Simulation summary

| Crystal | Symmetry | Theory | Largest atomic moment [μB] | Magnetisation [T] | Lead of parallel spins over the best other order [meV per magnetic atom] |
|---|---|---|---|---|---|
| EuNBr | C2/m | DFT-r2SCAN | 6.45 | 0.00 | -37 |